Relaxed structures from a DFT study of interstitial O near the interface of Hf0.5Zr0.5O2/SiO2 on Si(001)

They can include metastable forms and reference structures, such as a clean host or a free molecule. Learned potentials proposed many of the starting structures, and made any amorphous part.

A periodic cell (H4Hf17O131Si122Zr16, charge -2), relaxed in r2SCAN:
290
Lattice="10.8885 0 0 0 10.8885 0 1.0861 -0.355 38.0228" pbc="T T T"
O 2.872 2.734 0.193
O 8.331 8.121 0.243
Si 4.051 3.861 0.288
Si 9.481 9.27 0.261
Si 1.608 1.733 0.427
Si 2.024 7.047 0.371
Si 4.127 9.394 0.431
Si 7.218 6.969 0.502
Si 7.527 1.799 0.57
Si 9.203 3.58 0.614
Si 0.262 8.146 1.542
Si 2.846 0.056 1.627
Si 8.505 0.023 1.719
Si 5.694 2.787 1.66
Si 3.046 5.466 1.727
Si 8.326 5.384 1.808
Si 5.652 8.194 1.755
Si 0.118 2.763 1.867
Si 4.292 1.382 2.985
Si 9.805 6.796 3.003
Si 1.547 9.528 3.004
Si 1.579 4.16 3.078
Si 4.357 6.805 3.138
Si 7.055 9.576 3.054
Si 9.799 1.294 3.205
Si 6.944 4.104 3.17
Si 5.647 0.027 4.393
Si 2.945 2.739 4.386
Si 0.231 5.489 4.449
Si 2.927 8.189 4.396
Si 8.422 8.166 4.377
Si 8.364 2.705 4.452
Si 5.66 5.467 4.545
Si 0.273 10.833 4.501
Si 1.622 1.37 5.798
Si 6.996 1.362 5.795
Si 4.266 4.081 5.815
Si 9.748 4.09 5.785
Si 1.584 6.844 5.794
Si 7.074 6.835 5.814
Si 4.3 9.541 5.773
Si 9.751 9.496 5.807
Si 8.376 -0.005 7.126
Si 0.226 2.724 7.143
Si 2.924 5.471 7.149
Si 5.675 8.188 7.149
Si 2.964 0.014 7.171
Si 5.649 2.726 7.152
Si 8.406 5.446 7.175
Si 0.22 8.156 7.177
Si 4.327 1.374 8.539
Si 9.729 1.357 8.493
Si 1.573 4.111 8.503
Si 7.011 4.078 8.512
Si 4.307 6.808 8.51
Si 1.583 9.526 8.516
Si 7.04 9.545 8.516
Si 9.758 6.802 8.55
Si 2.963 2.778 9.849
Si 5.704 0.017 9.886
Si 11.069 -0.025 9.85
Si 8.354 2.699 9.87
Si 5.66 5.44 9.88
Si 11.108 5.433 9.9
Si 2.963 8.179 9.879
Si 8.38 8.174 9.887
Si 1.574 1.378 11.096
Si 9.691 4.074 11.213
Si 1.594 6.813 11.233
Si 7.004 6.815 11.235
Si 4.366 9.534 11.228
Si 7.033 1.349 11.31
Si 4.324 4.094 11.287
Si 9.713 9.529 11.284
Si 2.982 0.093 12.433
Si 11.063 2.643 12.457
Si 2.971 5.502 12.62
Si 8.35 5.46 12.587
Si 11.116 8.163 12.595
Si 8.334 -0.053 12.721
Si 5.677 2.718 12.681
Si 5.696 8.169 12.655
Si 1.528 4.037 13.727
Si 1.68 9.597 13.752
Si 4.282 1.317 13.987
Si 9.79 1.307 13.955
Si 7.015 4.124 14.029
Si 9.743 6.804 13.955
Si 4.271 6.893 14.062
Si 7.011 9.463 14.191
Si 2.605 2.529 15.113
Si 10.945 5.173 15.111
Si 0.564 0.151 15.191
Si 8.715 2.966 15.188
Si 3.285 8.739 15.221
Si 5.096 10.381 15.272
Si 5.845 5.734 15.358
Si 8.253 7.816 15.499
O 1.563 1.371 15.606
O 9.839 4.072 15.661
O 7.055 6.746 15.78
H 0.838 5.784 16.206
O 2.939 3.389 16.437
O 8.101 2.21 16.479
O 11.229 10.197 16.573
H 5.372 -0.091 16.675
O 5.102 5.362 16.747
O 2.479 8.557 16.654
O 8.95 8.044 16.958
Si 1.314 9.297 17.549
O 6.43 3.518 17.947
Si 7.82 2.684 18.017
Si 2.522 3.373 18.018
O 10.036 5.867 18.059
O 1.018 3.969 18.213
Si 5.278 4.625 18.186
Si 9.801 7.457 18.243
O 11.248 8.194 18.229
O 2.625 1.851 18.509
O 9.184 3.435 18.472
O 2.079 10.189 18.645
O 3.785 4.179 18.662
O 7.457 1.382 18.848
Si 10.432 4.455 18.805
O 5.874 5.584 19.329
Si 2.068 0.699 19.496
O 9.001 7.739 19.624
O 11.4 1.069 19.765
O 6.592 10.043 19.921
Si 7.479 0.501 20.204
O 9.063 0.138 20.397
O 10.542 4.645 20.372
O 2.929 0.614 20.836
Si 6.312 5.207 20.867
Si 10.358 0.893 20.978
O 7.735 4.5 21.051
Si 9.206 7.949 21.238
Hf 5.982 8.793 21.31
O 6.989 1.298 21.496
O 5.221 4.15 21.466
O 6.319 6.673 21.553
O 10.407 8.885 21.571
O 3.263 5.789 21.715
O 10.02 2.291 21.75
O 4.123 8.265 21.89
Zr 9.486 4.293 22.041
O 7.862 8.564 22.003
O 9.271 6.546 22.077
O 2.772 3.196 22.177
O 11.074 0.225 22.272
Si 3.848 4.381 22.256
O 1.537 7.659 22.254
Si 3.026 7.209 22.435
O 5.599 10.207 22.633
Hf 3.047 1.092 22.78
O 11.177 4.766 23.215
Zr 0.698 9.264 23.163
O 2.619 9.986 23.228
Zr 7.585 6.794 23.424
Hf 6.856 0.847 23.454
O 4.795 1.879 23.566
O 1.462 1.823 23.675
O 8.471 2.72 23.656
O 8.635 0.174 23.764
Hf 10.216 1.436 23.845
O 6.414 5.115 23.814
O 3.807 4.588 23.909
O 8.796 5.156 24.06
O 3.366 7.217 24.099
Hf 1.754 3.785 24.186
O 5.864 7.695 24.16
Zr 4.438 9.288 24.174
Zr 10.475 6.116 24.77
O 11.528 7.891 24.77
O 10.971 10.653 24.844
O 8.78 7.625 24.855
Hf 5.005 5.966 25.013
O 6.063 10.284 25.034
O 3.562 0.337 25.133
Zr 7.505 3.811 25.061
O 10.954 3.025 25.299
O 6.745 1.801 25.404
O 1.4 5.487 25.5
Zr 4.579 2.222 25.59
O 2.706 2.983 25.89
O 5.547 4.066 25.995
Hf 2.17 7.349 26.095
O 3.721 8.783 26.106
O 6.764 6.283 26.335
O 3.779 6.076 26.593
O 8.729 9.781 26.569
Zr 6.963 -0.156 26.719
O 9.797 6.043 26.657
Hf 8.346 7.652 26.835
Hf 10.632 10.479 26.794
O 7.984 3.786 27.027
O 1.324 9.139 26.997
Zr 3.103 10.532 26.979
O 1.517 0.824 27.104
O 9.945 1.48 27.134
Hf 0.929 2.747 27.128
O 4.794 0.981 27.331
O 6.607 8.887 27.621
Zr 6.518 4.979 27.957
O 1.847 6.841 28.119
O 9.982 7.943 28.132
O 7.296 1.191 28.233
O 10.419 3.952 28.264
Hf 8.899 2.552 28.446
O 2.255 3.761 28.379
O 4.905 3.758 28.582
Zr 3.37 5.478 28.553
O 8.048 6.198 28.639
Hf 9.986 5.896 28.795
O 5.206 6.493 28.916
O 2.824 9.659 28.999
O 10.64 10.345 28.964
Zr 0.848 8.541 29.068
Zr 5.605 1.92 29.206
Hf 5.806 8.403 29.422
O 0.864 1.917 29.535
O 7.292 3.486 29.499
O 5.414 10.509 29.71
O 3.719 1.508 29.93
O 11.063 6.951 30.239
Hf 2.355 2.971 30.262
O 9.21 1.868 30.371
O 2.879 5.123 30.464
O 7.391 8.238 30.463
Hf 3.626 10.378 30.605
Zr 10.874 0.496 30.671
O 9.559 4.652 30.845
O 4.487 8.514 31.021
O 0.929 9.373 31.015
O 5.852 2.485 31.336
Zr 7.922 3.233 31.468
O 2.006 0.855 31.712
O 1.075 3.69 31.773
Si 7.713 8.439 32.025
Si 10.593 4.502 32.059
O 3.522 3.379 32.152
O 7.1 4.957 32.181
Hf 11.164 7.863 32.204
O 9.174 7.892 32.322
O 9.885 0.128 32.43
O 2.412 7.227 32.35
O 7.454 9.985 32.415
Zr 2.524 5.185 32.539
Si 4.848 2.604 32.602
O 11.227 5.82 32.74
O 7.798 1.737 32.798
O 3.249 9.845 32.837
O 6.527 7.617 32.873
Si 8.404 0.268 33.036
Hf 4.086 7.967 33.014
Si 2.78 0.48 33.098
O 4.287 1.141 33.054
O 4.757 5.96 33.063
O 9.8 3.592 33.194
Si 6.402 5.965 33.187
O 5.445 3.339 33.948
O 11.228 8.711 34.031
O 1.949 0.789 34.425
O 2.446 5.214 34.531
O 7.209 5.851 34.616
O 8.252 0.061 34.669
Si 10.005 3.444 34.83
O 3.446 7.641 34.922
O 11.526 2.892 35.212
O 8.823 2.512 35.398
O 9.656 4.91 35.417
O 9.289 7.468 35.374
Si 10.789 8.141 35.45
Si 1.974 1.963 35.539
O 3.499 2.56 35.471
Si 5.124 2.82 35.461
Si 2.476 6.481 35.524
Si 8.508 6.064 35.566
Si 7.821 1.256 35.655
O 6.212 1.602 35.651
O 11.861 7.005 35.88
O 5.448 3.827 36.72
O 10.818 9.238 36.7
O 1.883 1.27 37.016
O 2.91 5.898 37
O 7.881 6.004 37.079
O 8.155 0.786 37.169
H 5.865 9.612 37.249
H 10.795 3.665 37.324
O 4.127 7.906 37.995

A periodic cell (H4Hf17O131Si122Zr16, charge -1, net moment 1 μB), relaxed in r2SCAN:
290
Lattice="10.8885 0 0 0 10.8885 0 1.0861 -0.355 38.0228" pbc="T T T"
O 2.87 2.742 0.217
Si 9.482 9.273 0.248
Si 4.05 3.866 0.276
O 8.333 8.126 0.266
Si 1.605 1.737 0.418
Si 2.026 7.046 0.355
Si 4.13 9.399 0.418
Si 7.219 6.969 0.492
Si 7.529 1.803 0.552
Si 9.208 3.586 0.6
Si 0.265 8.147 1.545
Si 2.85 0.059 1.625
Si 8.505 0.028 1.718
Si 5.697 2.79 1.66
Si 3.046 5.47 1.731
Si 8.331 5.384 1.807
Si 5.654 8.199 1.752
Si 0.114 2.767 1.869
Si 4.294 1.386 2.979
Si 9.807 6.798 2.997
Si 1.549 9.532 2.998
Si 7.057 9.578 3.046
Si 1.58 4.161 3.072
Si 4.357 6.811 3.132
Si 9.796 1.299 3.203
Si 6.946 4.107 3.166
Si 5.649 0.03 4.394
Si 2.946 2.741 4.39
Si 2.927 8.194 4.4
Si 8.423 8.168 4.379
Si 8.364 2.71 4.458
Si 0.231 5.49 4.452
Si 5.659 5.47 4.544
Si 0.273 10.836 4.501
Si 1.62 1.372 5.796
Si 6.997 1.364 5.794
Si 4.268 4.084 5.813
Si 9.749 4.093 5.786
Si 1.585 6.846 5.792
Si 7.073 6.837 5.811
Si 4.302 9.546 5.771
Si 9.753 9.498 5.805
Si 8.377 -0.004 7.131
Si 0.227 2.725 7.149
Si 2.965 0.017 7.176
Si 5.649 2.729 7.157
Si 8.405 5.448 7.179
Si 2.925 5.472 7.154
Si 0.221 8.158 7.181
Si 5.675 8.19 7.153
Si 4.326 1.376 8.539
Si 9.729 1.358 8.495
Si 1.574 4.112 8.505
Si 7.011 4.08 8.514
Si 4.309 6.81 8.511
Si 9.757 6.805 8.55
Si 1.584 9.528 8.516
Si 7.039 9.545 8.517
Si 5.703 0.019 9.893
Si 11.069 -0.024 9.858
Si 8.354 2.7 9.879
Si 2.963 2.779 9.857
Si 5.66 5.442 9.888
Si 11.108 5.436 9.905
Si 2.963 8.181 9.885
Si 8.379 8.174 9.895
Si 1.575 1.377 11.099
Si 9.692 4.077 11.215
Si 1.594 6.815 11.235
Si 7.004 6.817 11.24
Si 4.368 9.533 11.229
Si 7.032 1.349 11.315
Si 4.324 4.094 11.292
Si 9.712 9.53 11.288
Si 2.982 0.093 12.447
Si 11.064 2.645 12.468
Si 2.97 5.504 12.627
Si 8.351 5.46 12.602
Si 11.114 8.162 12.604
Si 8.332 -0.054 12.731
Si 5.676 2.718 12.692
Si 5.697 8.172 12.667
Si 1.527 4.043 13.732
Si 1.68 9.592 13.756
Si 4.282 1.317 13.996
Si 9.79 1.304 13.955
Si 7.014 4.123 14.035
Si 9.745 6.803 13.963
Si 4.268 6.897 14.064
Si 7.01 9.466 14.2
Si 2.602 2.534 15.127
Si 10.949 5.176 15.132
Si 0.563 0.147 15.207
Si 8.716 2.961 15.205
Si 3.283 8.74 15.238
Si 5.098 10.387 15.291
Si 5.84 5.735 15.375
Si 8.256 7.816 15.516
O 1.559 1.372 15.599
O 9.841 4.069 15.657
O 7.055 6.746 15.773
H 0.844 5.786 16.224
O 2.933 3.396 16.443
O 8.101 2.199 16.482
O 11.231 10.188 16.577
H 5.381 -0.085 16.691
O 2.473 8.547 16.659
O 5.088 5.37 16.753
O 8.953 8.044 16.965
Si 1.313 9.29 17.567
O 6.427 3.523 17.918
Si 7.813 2.683 18.025
Si 2.516 3.372 18.032
O 10.033 5.862 18.051
O 1.012 3.969 18.21
Si 5.275 4.624 18.195
O 11.245 8.188 18.235
Si 9.799 7.449 18.259
O 2.62 1.845 18.501
O 9.18 3.434 18.462
O 2.087 10.188 18.644
O 3.783 4.175 18.666
O 7.437 1.384 18.848
Si 10.426 4.453 18.814
O 5.88 5.581 19.328
Si 2.069 0.698 19.503
O 8.992 7.731 19.628
O 11.399 1.061 19.759
O 6.59 10.038 19.916
Si 7.473 0.496 20.206
O 9.061 0.141 20.382
O 10.537 4.646 20.375
O 2.935 0.614 20.835
Si 6.315 5.205 20.872
Si 10.355 0.891 20.975
O 7.736 4.494 21.042
Si 9.202 7.947 21.246
Hf 5.979 8.792 21.313
O 6.986 1.295 21.495
O 5.22 4.148 21.461
O 6.322 6.673 21.551
O 10.407 8.884 21.559
O 10.019 2.29 21.742
O 3.261 5.785 21.71
O 4.12 8.26 21.877
O 7.86 8.566 22.007
Zr 9.478 4.287 22.054
O 9.267 6.544 22.079
O 2.773 3.192 22.172
O 1.534 7.656 22.248
O 11.07 0.222 22.267
Si 3.847 4.378 22.253
Si 3.023 7.206 22.429
O 5.59 10.209 22.63
Hf 3.05 1.09 22.786
O 11.174 4.764 23.211
Zr 0.698 9.261 23.157
O 2.617 9.983 23.222
Zr 7.583 6.797 23.429
Hf 6.851 0.843 23.454
O 4.797 1.883 23.565
O 8.476 2.728 23.648
O 1.462 1.821 23.672
O 8.634 0.177 23.76
Hf 10.217 1.435 23.842
O 6.413 5.115 23.81
O 3.805 4.585 23.905
O 8.795 5.157 24.061
O 3.364 7.216 24.092
Hf 1.752 3.784 24.183
O 5.861 7.696 24.155
Zr 4.434 9.287 24.173
Zr 10.475 6.117 24.767
O 11.528 7.891 24.765
O 10.97 10.652 24.839
O 8.782 7.627 24.854
Hf 5.002 5.964 25.008
O 6.062 10.283 25.03
O 3.56 0.337 25.124
Zr 7.505 3.811 25.059
O 10.953 3.023 25.294
O 6.747 1.801 25.4
O 1.399 5.485 25.496
Zr 4.579 2.225 25.589
O 2.705 2.982 25.887
O 5.546 4.066 25.992
Hf 2.168 7.348 26.091
O 3.719 8.782 26.102
O 6.764 6.282 26.329
O 3.778 6.076 26.59
O 8.728 9.781 26.566
Zr 6.962 -0.157 26.716
O 9.798 6.042 26.654
Hf 8.345 7.651 26.832
Hf 10.63 10.479 26.789
O 7.982 3.785 27.026
O 1.322 9.138 26.992
Zr 3.101 10.533 26.973
O 1.515 0.824 27.101
O 9.944 1.479 27.13
Hf 0.927 2.747 27.123
O 4.792 0.981 27.327
O 6.607 8.884 27.618
Zr 6.516 4.979 27.953
O 1.843 6.838 28.115
O 9.982 7.942 28.129
O 7.294 1.188 28.231
O 10.417 3.949 28.263
Hf 8.896 2.55 28.442
O 2.253 3.76 28.378
Zr 3.369 5.478 28.547
O 4.903 3.756 28.58
O 8.048 6.197 28.636
Hf 9.985 5.894 28.788
O 5.204 6.492 28.913
O 2.823 9.656 28.991
O 10.639 10.344 28.961
Zr 0.848 8.541 29.06
Zr 5.602 1.917 29.2
Hf 5.806 8.401 29.416
O 0.862 1.915 29.537
O 7.29 3.483 29.497
O 5.409 10.504 29.706
O 3.718 1.505 29.93
O 11.061 6.951 30.239
Hf 2.354 2.969 30.257
O 9.206 1.864 30.371
O 2.876 5.125 30.462
O 7.391 8.238 30.462
Hf 3.621 10.375 30.597
Zr 10.872 0.494 30.666
O 9.556 4.647 30.848
O 4.484 8.51 31.019
O 0.935 9.372 31.01
O 5.855 2.477 31.336
Zr 7.922 3.229 31.461
O 2.007 0.853 31.714
O 1.077 3.689 31.773
Si 7.713 8.441 32.022
O 3.525 3.38 32.148
Si 10.594 4.5 32.057
O 7.102 4.953 32.184
Hf 11.163 7.86 32.19
O 9.173 7.896 32.328
O 9.887 0.125 32.431
O 2.41 7.228 32.353
O 7.452 9.987 32.414
Zr 2.524 5.186 32.527
Si 4.848 2.602 32.596
O 11.226 5.819 32.739
O 7.802 1.74 32.81
O 3.255 9.845 32.841
O 6.527 7.617 32.872
Si 8.405 0.268 33.031
Hf 4.089 7.968 33.005
Si 2.783 0.479 33.097
O 4.286 1.147 33.071
O 4.756 5.959 33.064
O 9.805 3.59 33.197
Si 6.401 5.966 33.181
O 5.445 3.342 33.945
O 11.236 8.706 34.028
O 1.95 0.788 34.427
O 2.441 5.209 34.53
O 7.209 5.853 34.616
O 8.255 0.057 34.669
Si 10.008 3.444 34.827
O 3.451 7.64 34.927
O 11.527 2.894 35.224
O 8.831 2.511 35.412
Si 5.125 2.82 35.449
O 9.656 4.908 35.424
O 9.293 7.467 35.386
Si 10.796 8.135 35.44
Si 1.975 1.965 35.531
O 3.502 2.559 35.488
Si 2.478 6.479 35.511
Si 7.823 1.256 35.643
Si 8.51 6.063 35.556
O 6.215 1.607 35.657
O 11.867 7.008 35.896
O 5.448 3.828 36.718
O 10.819 9.239 36.697
O 1.882 1.272 37.018
O 2.915 5.892 36.996
O 7.883 6.004 37.077
O 8.149 0.782 37.166
H 5.866 9.615 37.235
H 10.816 3.682 37.322
O 4.127 7.91 38.003

A periodic cell (H4Hf17O131Si122Zr16), relaxed in HSE06:
290
Lattice="10.8885 0 0 0 10.8885 0 1.0861 -0.355 38.0228" pbc="T T T"
O 2.872 2.708 0.168
O 8.34 8.096 0.229
Si 4.043 3.839 0.302
Si 9.476 9.256 0.279
Si 1.609 1.714 0.432
Si 2.022 7.045 0.387
Si 4.125 9.378 0.435
Si 7.218 6.96 0.515
Si 7.521 1.788 0.589
Si 9.193 3.56 0.63
Si 2.846 0.04 1.628
Si 0.262 8.139 1.553
Si 8.499 0.006 1.724
Si 5.688 2.773 1.669
Si 3.042 5.452 1.726
Si 8.325 5.372 1.812
Si 5.652 8.184 1.757
Si 0.119 2.748 1.865
Si 4.291 1.365 2.986
Si 9.808 6.781 3.002
Si 1.551 9.518 3.008
Si 1.58 4.144 3.075
Si 4.363 6.787 3.134
Si 7.056 9.559 3.056
Si 9.803 1.277 3.2
Si 6.945 4.091 3.17
Si 5.652 0.015 4.386
Si 2.95 2.727 4.379
Si 8.371 2.692 4.442
Si 0.236 5.476 4.442
Si 2.936 8.175 4.388
Si 8.429 8.152 4.37
Si 5.666 5.455 4.542
Si 0.279 10.822 4.499
Si 7.005 1.347 5.782
Si 1.632 1.359 5.788
Si 4.274 4.066 5.804
Si 9.758 4.076 5.772
Si 1.593 6.83 5.78
Si 7.085 6.823 5.804
Si 4.311 9.529 5.761
Si 9.759 9.48 5.796
Si 8.388 -0.019 7.108
Si 0.241 2.715 7.128
Si 5.662 2.715 7.136
Si 2.934 5.458 7.132
Si 5.691 8.18 7.133
Si 2.98 0.005 7.154
Si 8.421 5.435 7.157
Si 0.233 8.142 7.159
Si 9.746 1.342 8.465
Si 4.341 1.367 8.521
Si 1.588 4.1 8.489
Si 7.031 4.065 8.489
Si 4.325 6.795 8.48
Si 9.775 6.789 8.531
Si 1.602 9.512 8.487
Si 7.056 9.533 8.501
Si 11.092 -0.037 9.812
Si 8.381 2.688 9.839
Si 2.982 2.772 9.834
Si 5.678 5.43 9.843
Si 2.985 8.166 9.843
Si 5.725 0.016 9.861
Si 11.125 5.424 9.882
Si 8.401 8.161 9.867
Si 1.588 1.362 11.065
Si 9.716 4.054 11.191
Si 1.624 6.803 11.2
Si 7.022 6.793 11.201
Si 4.385 9.524 11.183
Si 9.748 9.521 11.247
Si 7.06 1.351 11.279
Si 4.353 4.095 11.261
Si 3.001 0.076 12.388
Si 11.093 2.629 12.437
Si 8.357 5.425 12.555
Si 3.004 5.504 12.591
Si 5.72 8.166 12.599
Si 11.152 8.156 12.555
Si 8.376 -0.051 12.669
Si 5.713 2.727 12.65
Si 1.583 4.014 13.695
Si 1.706 9.593 13.73
Si 4.319 1.305 13.912
Si 9.805 1.303 13.938
Si 9.774 6.771 13.874
Si 7.033 4.114 14.046
Si 4.296 6.919 14.021
Si 7.058 9.459 14.103
Si 10.978 5.149 15.033
Si 0.598 0.168 15.15
Si 2.67 2.501 15.074
Si 8.746 2.95 15.206
Si 3.36 8.795 15.177
Si 5.172 10.397 15.188
Si 5.871 5.786 15.322
Si 8.297 7.815 15.383
O 1.6 1.379 15.578
O 9.892 4.05 15.641
O 7.102 6.77 15.749
H 0.909 5.781 16.088
O 3.088 3.273 16.441
H 5.444 -0.077 16.593
O 8.194 2.227 16.569
O 11.277 10.242 16.559
O 5.092 5.512 16.734
O 2.642 8.742 16.676
O 9.049 8.068 16.828
Si 1.391 9.373 17.509
O 10.148 5.845 17.832
O 6.627 3.826 17.852
Si 7.887 2.835 18.039
Si 2.654 3.353 17.997
Si 9.952 7.435 18.02
Si 5.349 4.77 18.141
O 11.389 8.156 18.085
O 1.15 3.978 18.155
O 9.304 3.471 18.545
O 3.914 4.174 18.637
O 2.672 1.889 18.652
Si 10.571 4.506 18.652
O 1.972 10.255 18.732
O 7.29 1.741 19.045
O 5.871 5.721 19.349
O 9.219 7.622 19.462
Si 2.032 0.746 19.586
O 11.409 1.22 19.956
O 6.342 10.371 20.017
O 10.7 4.883 20.213
Si 7.372 0.726 20.288
O 8.979 0.41 20.366
O 2.876 0.581 20.945
Si 6.351 5.385 20.86
Si 9.419 7.977 21.008
Si 10.261 1.079 21.061
O 7.805 4.741 21.111
O 7.982 8.848 21.243
Hf 5.873 9.016 21.366
O 10.538 8.981 21.399
O 5.3 4.317 21.517
O 6.359 6.861 21.575
O 7.021 1.309 21.744
O 3.235 5.822 21.748
Zr 9.699 4.557 21.834
O 9.987 2.506 21.869
O 4.098 8.309 22.003
O 9.282 6.769 22.1
O 2.905 3.184 22.224
Si 3.898 4.439 22.273
O 1.507 7.694 22.275
O 10.749 0.283 22.394
Si 2.984 7.23 22.481
O 7.564 8.979 22.621
O 5.153 10.475 22.673
Hf 3.175 1.056 22.834
O 11.256 4.843 23.178
Zr 11.516 9.275 23.153
Zr 7.529 6.735 23.417
O 2.471 10.016 23.368
Hf 6.538 0.906 23.627
O 1.531 1.845 23.682
O 4.88 2.038 23.703
O 3.81 4.666 23.923
O 6.443 5.097 23.908
Hf 10.385 1.592 23.984
O 8.828 4.955 23.955
O 8.373 2.062 24.06
O 3.303 7.256 24.145
Hf 1.818 3.848 24.199
O 5.815 7.653 24.209
Zr 4.378 9.252 24.236
O 11.413 7.881 24.739
O 10.605 -0.195 24.822
Zr 10.398 6.065 24.805
O 8.689 7.49 24.883
O 6.208 10.187 24.946
O 3.683 0.355 25.142
Zr 7.485 3.68 25.087
Hf 4.999 5.965 25.089
O 10.985 3.112 25.301
O 1.36 5.516 25.496
O 6.565 1.711 25.619
Zr 4.519 2.245 25.816
O 2.672 3.033 25.927
O 5.561 4.057 26.007
Hf 2.098 7.353 26.086
O 3.653 8.809 26.128
O 6.682 6.287 26.425
O 3.714 6.084 26.605
O 8.594 9.787 26.615
O 9.768 6.025 26.684
Zr 6.797 -0.222 26.833
O 1.438 0.819 26.948
Hf 8.272 7.607 26.882
Hf 10.502 10.481 26.857
O 7.966 3.775 26.988
O 1.228 9.155 26.963
Zr 2.988 10.508 27.011
O 9.92 1.512 27.128
Hf 0.899 2.758 27.206
O 4.691 0.9 27.424
O 6.495 8.824 27.646
Zr 6.477 4.941 27.987
O 1.846 6.895 28.13
O 9.924 7.939 28.142
O 7.258 1.155 28.262
O 10.37 3.945 28.28
O 2.232 3.78 28.391
Hf 8.854 2.531 28.476
O 4.892 3.661 28.524
Zr 3.316 5.503 28.579
O 8.003 6.184 28.642
Hf 9.938 5.884 28.846
O 5.175 6.414 28.94
O 2.738 9.727 28.977
O 10.583 10.359 28.952
Zr 11.671 8.54 29.074
Zr 5.589 1.895 29.29
O 0.889 1.889 29.463
O 7.276 3.48 29.5
Hf 5.753 8.346 29.482
O 5.383 10.475 29.726
O 3.716 1.512 29.979
O 11.046 6.952 30.219
Hf 2.337 2.974 30.288
O 9.229 1.888 30.361
O 2.867 5.104 30.461
O 7.358 8.223 30.478
Hf 3.591 10.374 30.615
Zr 10.863 0.506 30.678
O 9.536 4.667 30.844
O 4.398 8.487 30.991
O 11.755 9.374 30.987
O 5.831 2.512 31.346
Zr 7.905 3.257 31.506
O 1.954 0.858 31.699
O 1.045 3.691 31.751
Si 7.702 8.43 32.039
Si 10.571 4.504 32.062
O 3.493 3.388 32.154
O 7.07 4.956 32.189
Hf 11.149 7.869 32.24
O 9.162 7.874 32.298
O 9.868 0.136 32.392
O 2.39 7.219 32.357
O 7.458 9.978 32.408
Si 4.814 2.608 32.616
Zr 2.5 5.189 32.568
O 7.793 1.727 32.74
O 11.22 5.82 32.718
O 3.209 9.85 32.791
O 6.505 7.619 32.871
Si 8.396 0.267 33.032
O 4.248 1.129 32.994
Si 2.741 0.483 33.09
O 4.738 5.973 33.063
Hf 4.053 7.964 33.052
O 9.774 3.599 33.181
Si 6.383 5.969 33.208
O 5.419 3.32 33.951
O 11.186 8.718 34.033
O 1.921 0.787 34.411
O 2.436 5.235 34.521
O 7.195 5.858 34.616
O 8.244 0.077 34.651
Si 9.99 3.441 34.837
O 3.415 7.647 34.914
O 11.513 2.885 35.187
O 3.483 2.539 35.438
O 8.8 2.507 35.361
O 9.634 4.91 35.395
O 9.268 7.465 35.355
Si 1.957 1.951 35.549
Si 5.107 2.8 35.478
Si 2.451 6.487 35.544
Si 10.758 8.146 35.468
O 6.201 1.584 35.623
Si 8.492 6.065 35.583
Si 7.811 1.253 35.666
O 11.834 7.002 35.842
O 5.437 3.802 36.721
O 10.807 9.228 36.708
O 1.881 1.255 37.009
O 2.886 5.912 37
O 7.874 6.001 37.082
O 8.155 0.798 37.166
H 5.859 9.593 37.247
H 10.754 3.624 37.32
O 4.127 7.892 37.989
